Task: estimate the DFT-r2SCAN result for Sc3Au4Ga7 in C2/m.
Answer: V/N 17.8 Å³/atom